Computed values

- monoclinic Mg₂HgSe₃ (Cc), Cd incorporated on the Hg sublattice (Cd_Hg), 1-in-6 replacement: MACE-MPA-0 (machine-learned potential) substitution energy E_sub -0.89 eV
- Y2PdGe (Amm2), (010) surface, 3.9 Å film: HSE12 calculated band gap Eg 0.31 eV
- tetragonal Zr₄RhGa (100) surface (I422), slab thickness = 16.6 Å: OFR2 calculated band gap Eg 0.00 eV
- hexagonal ScCuGe (101̄0) surface (P6̄2m), slab thickness = 22.3 Å: HSE06 WF 3.04 eV
- tetragonal La₂Cu₂O₅ (P4₂/m): r²SCAN DOS within ~0.4 eV of EF 0.364 states/eV per atom
- C40 vanadium disilicide (112̄0) surface, slab thickness = 9.8 Å: LDA WF 4.56 eV; vs observed: VSi2 (P6222): work function = 3.2 eV (298 K)
- Cr3CoTe8 (C2/m), sheet, 2 layers: HSE06 DOS within ~0.2 eV of EF 0.323 states/eV per atom, spin polarization near the Fermi level 21.60 %, maximum atom-resolved spin moment 3.233 μB
- rhombohedral strontium hafnium oxide (R3̄), neutral missing O atom (V_O), calculated in a cell of 30 atoms: HSE06 calculated largest gap near EF 3.358 eV, calculated gap between the highest occupied and lowest unoccupied levels 2.111 eV; vs observed: undoped SrHfO3 (cubic perovskite, Pm-3m): band gap = 6.1 eV